DFT results

Crystal  Space group  Case  Functional  Remark  Result
monoclinic H<sub>2</sub>CdF<sub>4</sub>  C2/m  P = 7.5 GPa  DFT (LDA)  doubtful  directional harmonic mean hole mass ⟨1/m<sub>h</sub>*⟩⁻¹ 2.518 m_0
PtSe2O8  C2/m  -  r²SCAN+rVV10  -  computed E<sub>g</sub> 2.20 eV
tetragonal CuBr<sub>2</sub>  I-42d  -  DFT-r2SCAN  -  electronic density of states near the Fermi level (within about 0.2 eV) 1.419 states/eV per atom
rhombohedral Hg<sub>8</sub>SeTe<sub>7</sub>  R3m  -  Stillinger-Weber (force field)  -  G<sub>H</sub> 14.81 GPa; Hill Young's modulus E<sub>H</sub> 39.89 GPa; C11 65.12 GPa; C12 33.72 GPa; C13 31.23 GPa; C33 67.30 GPa
MnCr2GeS6  R3  R3 order with 38% unlike pairs  PET-OMat-S (machine-learned potential)  -  C44 56.01 GPa; max. Γ phonon freq. (computed cell) 329.7 cm^-1; energy difference ΔE with respect to the R3 arrangement having 100% dissimilar-atom pairs -5.277 meV atom⁻¹; Hill-averaged Poisson ratio 0.176; longitudinal sound velocity v<sub>l</sub> (polycrystalline) 5.485 km/s; transverse wave speed c<sub>T</sub> in a polycrystalline solid 3.439 km/s
monoclinic InBAs<sub>2</sub>  Cm  -  DFT-r2SCAN  -  computed E<sub>g</sub> 0.00 eV
ErZrBi  P4/nmm  at 6 GPa  DFT-PBEsol  doubtful: the cells may be in different spin or electronic states, so their differences needn't come from the stated change  net spin moment 0.81 μB/atom
orthorhombic Ni<sub>3</sub>Pt<sub>3</sub>Ti<sub>2</sub>  Pmmm  -  PET-OMat-S (machine-learned potential)  -  V/N 13.6 Å³ per atom
MnPtCuAl  F-43m  spins up-up-down-down  DFT-PBEsol  -  computed E<sub>g</sub> 0.00 eV
monoclinic NiPt<sub>5</sub>Si<sub>6</sub>  C2/m  -  BEEF-vdW  -  electronic density of states near the Fermi level (within about 0.4 eV) 0.359 states/eV per atom
monoclinic SiS  C2/m  -  TASK  -  computed E<sub>g</sub> 0.75 eV
Hf3GaN2  Immm  -  DFT-r2SCAN  -  crystallographic density D<sub>x</sub> 12.35 g/cc; average nearest-neighbour interatomic distance 2.259 angstrom; lattice parameter along the a axis 3.221 angstrom; lattice constant b 5.065 angstrom; lattice parameter c 10.44 angstrom; average of the 6 shortest interatomic distances from the Ga site 2.600 angstrom
trigonal Nb<sub>2</sub>MnS<sub>4</sub>Se<sub>2</sub>  P3m1  ferromagnetic  rev-vdW-DF2  -  computed E<sub>g</sub> 0.00 eV
tetragonal Fe<sub>2</sub>ZnO<sub>4</sub>  I4<sub>1</sub>/amd  -  MS-B86bl  -  net spin moment 0.00 μB/atom
TiNbSb  P4/nmm  -  AM05  -  electronic density of states near the Fermi level (within about 0.2 eV) 0.613 states/eV per atom
In3Al2B3P8  P222  +2% biaxial strain in the (010) plane, other dimensions held  MS-B86bl  -  electron band mass 0.29 m_0